detailed balance with unit sticking on optB88-vdW//rev-vdW-DF2 run on CH3CH2CH3 on Ni(111) (remark: the same calculation in rev-vdW-DF2 missed its lab check on binding energies) finished: desorption rate constant at 200 °C, log10(k/s⁻¹) = 10.7, desorption rate constant at 300 °C, log10(k/s⁻¹) = 11.4, desorption rate constant at 400 °C, log10(k/s⁻¹) = 11.9
PBEsol on rescaled r2SCAN geometries (VASP) run on CSi (P63mc, hexagonal), substitutional Bi on the Si site at the (4,1) stacking fault on the (0001) plane, 4H polytype, Zhdanov numbers counted towards the Si face, charge +1 (remark: not checked against measurements; uncertain by about 0.005 eV from the potential step across the fault) finished: segregation energy (on the site nearest the fault plane, negative if bound, from the bulk's hexagonal site, from the side of the polar fault on which the guest's energy is lower) = 0.134 eV, segregation energy (on the lowest site near the fault, negative if bound, from the bulk's hexagonal site, from the side of the polar fault on which the guest's energy is lower) = 0.063 eV
DFT (r2SCAN) run on amorphous 1:3:6 indium-gallium-zinc oxide, O atom (bonded to 2 Ga and 1 Zn; 3.44 Å from the defect) at an O vacancy holding one H (charge -1; as H on metal; the missing O was bonded to 1 In and 2 Zn; nearest metals Zn at 1.8 Å, In at 2.1 Å, Zn at 2.8 Å, Zn at 2.8 Å and Zn at 3.0 Å) (remark: such values missed their lab check; a learned potential made the glass; it may ionize in a larger cell; metals trap two of the electrons, and in HSE06 such forms are almost never as stable as charge +1) finished: ¹⁷O quadrupole coupling constant (C_Q) = 5.06 MHz, asymmetry parameter η of the electric field gradient tensor = 0.76
ωB97X-D3(BJ) run on transition state of the gas-phase protolysis WOCl4 + (CH3)2NNH2 → WO(CH3N(CH3)NH)Cl3 + HCl, singlet path finished: bond-breaking W···Cl distance = 2.81 angstrom, MBO(W–Cl) for the breaking bond = 0.38, bond-breaking H···N distance = 1.39 angstrom, MBO(H–N) for the breaking bond = 0.28, d(W–N) of the forming bond = 2.07 angstrom, MBO of the forming W–N bond = 1.27
r2SCAN+rVV10 run on clean (110) facet of W, full inhibitor layer of butanethiol (bound by BuSH → C4H9* + S* + ½ H2), 1.48 nm² cell, 2.7 molecules per nm² (remark: the first product reacted further; this form may be reached only by further steps) finished: mean C-W bond length to the surface = 2.43 angstrom, mean charge of a molecule's largest adsorbed fragment from Bader analysis = -0.54 e, Δμz of the cell relative to the uninhibited surface, with z along the outward normal and positive meaning positive end outward = 1.30 e Å
r2SCAN+rVV10//rev-vdW-DF2 run on CH on Si-terminated t-MoSi2(112), 1.24 nm² cell (remark: not checked against measurements; the surface itself rearranges) finished: adlayer formation energy per adsorbate at 4.8/nm², with gaseous CH4 and H2 as reference states = 1.12 eV, adlayer formation energy per adsorbate at 6.5/nm², with gaseous CH4 and H2 as reference states = 1.17 eV, adlayer formation energy per adsorbate at 8.1/nm², with gaseous CH4 and H2 as reference states = 1.22 eV, adlayer formation energy per adsorbate at 10.5/nm², with gaseous CH4 and H2 as reference states = 1.42 eV, adlayer formation energy per adsorbate at 12.1/nm², with gaseous CH4 and H2 as reference states = 1.62 eV
PBE0-D3(BJ) on r2SCAN+rVV10 geometries run on sp²-bonded amorphous BN, one Kr atom, at one cell's lowest site, centred 2.76 Å from the nearest atom of the undisturbed glass, closest contact Kr to N 3.01 Å (remark: not checked against measurements; the glass is a bond-switching model) finished: dissolution energy (referenced to the free gas, negative if favorable) = 0.31 eV
rev-vdW-DF2 run on AlCl adsorbed on Pt(111), 1.29 nm² cell (remark: not checked against measurements) finished: integral adsorption energy per adsorbate at 0.8 nm⁻² (negative if bound) = -3.89 eV, integral adsorption energy per adsorbate at 3.1 nm⁻² (negative if bound) = -3.87 eV, integral adsorption energy per adsorbate at 4.7 nm⁻² (negative if bound) = -3.85 eV, integral adsorption energy per adsorbate at 6.2 nm⁻² (negative if bound) = -3.82 eV, integral adsorption energy per adsorbate at 7.8 nm⁻² (negative if bound) = -3.77 eV, integral adsorption energy per adsorbate at 10.9 nm⁻² (negative if bound) = -3.29 eV
r2SCAN+rVV10//rev-vdW-DF2 run on the reaction (Cp)* → cyclo[CCHCHCHCH]* + H* on Rh(211) (remark: the same calculation in rev-vdW-DF2 missed its lab check; the slab's lower magnetic state isn't used) finished: reaction barrier measured from the adsorbed reactant = 0.64 eV
DFT (PBEsol) run on Ta (Im-3m), in biaxial tension in (110), equal strains in the plane, free along its normal (remark: past the first instability in r2SCAN) finished: mean in-plane Cauchy stress at a biaxial strain of 8% = 13.7 GPa, mean in-plane Cauchy stress at a biaxial strain of 10% = 15.6 GPa, mean in-plane Cauchy stress at a biaxial strain of 12% = 16.2 GPa, mean in-plane Cauchy stress at a biaxial strain of 13% = 15.9 GPa, mean in-plane Cauchy stress at a biaxial strain of 14% = 15.2 GPa
r2SCAN ΔSCF run on diamond-cubic Ge (Fd-3m), Si on Ge's site next to Sn on Ge's site, at the measured lattice, charge 0, atom: Sn with 1 Si at 2.55 Å and 3 Ge at 2.58 Å, part of the defect (remark: such values missed their lab check, which had only other elements; one k-point can split like atoms by about 0.3 eV) finished: Sn 3d core-level shift with respect to Sn_Ge in the 0 charge state = 0.00 eV, initial-state Sn 3d binding-energy shift with respect to the Sn_Ge defect with charge 0 = -0.01 eV, final-state screening term in ΔEB(Sn 3d) relative to Sn_Ge(q = 0) = 0.01 eV
DD-PBE0 on HSE06 geometries run on sinoite (N2OSi2), V_Si–O_N, charge 0, spin 1/2, about C1 symmetry, nucleus: Si with 2 O at 1.66 to 1.78 Å and 3 N at 1.81 to 1.94 Å, part of the defect, 1.93 Å from the atom with the most spin (remark: the isotropic part lacks core polarization) finished: isotropic HFCC of ²⁹Si = 12.3 MHz, axial component b of the ²⁹Si hyperfine tensor (A∥ = a + 2b) = -1.00 MHz
ωB97M-V//ωB97X-D3(BJ) run on gaseous Ir(C2H4)2, name: bis(ethylene)iridium finished: Ir 5d contribution to the hole orbital after ionisation without geometry relaxation = 63 %, Ir 6s contribution to the hole orbital after ionisation without geometry relaxation = 28 %, C 2p contribution to the hole orbital after ionisation without geometry relaxation = 9 %, root-mean-square orbital radius r_rms of the electron removed by vertical ionization = 1.4 angstrom
r2SCAN+rVV10 run on Hf0.5Zr0.5O2:Ti (Pca2₁, Ti on 6.25% of cation sites), (111) film at -1% biaxial strain, one quasi-random Hf15Zr15Ti2O64 cell finished: effective coordination number of Ti = 6.1, average bond distance of Ti to its bonded neighbors = 2.020 angstrom, effective coordination number of Hf = 6.8, average bond distance of Hf to its bonded neighbors = 2.124 angstrom, effective coordination number of Zr = 6.8, average bond distance of Zr to its bonded neighbors = 2.136 angstrom
DFT (r2SCAN) run on amorphous 2:1:3 indium-gallium-zinc oxide, In atom (with a share of the trapped electrons; neighbours O at 2.12, 2.23, 2.29 and 2.51 Å; H at 2.33 Å; nearest metal In at 2.98 Å; 2.1 Å from the defect) at an O vacancy holding one H (charge -1; as H on metal; the missing O was bonded to 2 In and 1 Zn; nearest metals Zn at 1.8 Å, In at 2.1 Å, In at 2.3 Å, In at 3.3 Å and In at 3.4 Å) (remark: a learned potential made the glass; metals trap two of the electrons, and in HSE06 such forms are almost never as stable as charge +1; includes a lasting rearrangement of the glass) finished: increase in s-electron count within the atomic sphere relative to the same atom without the defect = 0.14
RPBE run on a single Ni adatom on one layer of pseudomorphic Ni on Cu(111) (remark: not checked against measurements; the added element's arrangement is assumed) finished: hopping barrier along the easiest diffusion direction = 0.097 eV
PBE0-D3(BJ)//ωB97X-D3(BJ) run on Cl⁻ production by DEA to gas-phase BOCl with BO as the neutral fragment (remark: not checked against measurements) finished: minimum energy thermochemically required for the reaction at 0 K = 1.64 eV
r2SCAN + T-matrix and Boltzmann transport run on GaInO4Zn (R3m, rhombohedral), Al_In, ordered model, neutral, 1e20 defects/cm³ (remark: this method missed its lab check; the real, disordered material conducts heat much less well) finished: mean phonon-defect scattering rate at 0.5 THz (force-constant perturbation only) = 0.0043 ns⁻¹, mean phonon-defect scattering rate at 1 THz (force-constant perturbation only) = 0.063 ns⁻¹, mean phonon-defect scattering rate at 1.5 THz (force-constant perturbation only) = 0.31 ns⁻¹, mean phonon-defect scattering rate at 2 THz (force-constant perturbation only) = 0.91 ns⁻¹, mean phonon-defect scattering rate at 3 THz (force-constant perturbation only) = 18 ns⁻¹, mean phonon-defect scattering rate at 4 THz (force-constant perturbation only) = 14 ns⁻¹
r2SCAN-D4//ωB97X-D3(BJ) run on the gas-phase dissociative electron attachment e⁻ + tBuCOOH → tBu⁻ + HOCO, parent molecule: pivalic acid (remark: not checked against measurements) finished: minimum energy thermochemically required for the reaction at 0 K = 3.69 eV
scalar-relativistic r2SCAN run on isolated neutral Y–W atom pair, lowest electronic state found, spin-unrestricted finished: spin-squared expectation value ⟨S²⟩ at 0.8 Å = 0.75, spin-squared expectation value ⟨S²⟩ at 0.9 Å = 0.75, spin-squared expectation value ⟨S²⟩ at 1 Å = 0.75, spin-squared expectation value ⟨S²⟩ at 1.1 Å = 0.75, spin-squared expectation value ⟨S²⟩ at 1.2 Å = 0.76, spin-squared expectation value ⟨S²⟩ at 1.3 Å = 0.75
ωB97X-D3(BJ) run on gaseous As2, name: diarsenic finished: vibrational zero-point energy = 0.031 eV, harmonic frequency ωe = 501 cm⁻¹
DFT (LDA) run on Sr-doped ferroelectric ZrO2 (Pca21, 6.25% cation substitution, 3.12% of O sites vacant for charge compensation) with dopants filling adjacent (001) cation planes one after another, stress-free, Zr30Sr2O62 cell finished: mean static dielectric constant at fixed strain = 27.7, εa at fixed strain (static, long axis) = 22.9, static dielectric tensor component ε22 at constant strain = 26.7, εcc(0) at fixed strain, c being the polar axis = 33.5
r2SCAN+rVV10 run on substrate-free Hf0.5Zr0.5O2 film with a thickness of 8 cation layers, cut parallel to the (001) plane of the polar Pca21 crystal, polar axis c, Hf and Zr in alternate planes, with 1 × (OH⁻ added on the positive face and H⁺ added on the negative face) per 26 Å² cell (remark: not checked against measurements; sensitive to the arrangement of H; the k-mesh can miss a band edge) finished: χ (bulk CBM, P⁺ surface) = 2.33 eV, Eea relative to the bulk conduction-band edge (negatively polarised face) = 2.04 eV
rev-vdW-DF2//r2SCAN+rVV10 run on amorphous Si3N4 film surface with NH2 and NH site densities of 4.3 and 4.3 nm⁻², respectively, reaction N-H* + Hf(NMe2)4 → N-Hf(NMe2)3* + HNMe2 (Hf(NMe2)4 = tetrakis(dimethylamido)hafnium) at a full inhibitor layer of butanoic acid (bound by nPrCOOH + NH2* → C4H7O2* + NH3; 4.3 per nm²), less one molecule per cell,, 1.16 nm² cell (remark: not checked against measurements; its edge-sharing tetrahedra may be unusually reactive; one patch of a glass that a learned potential made; the separated products may be too high; the slab has a lower form) finished: ΔEr for non-interacting reactants going to non-interacting products = 1.25 eV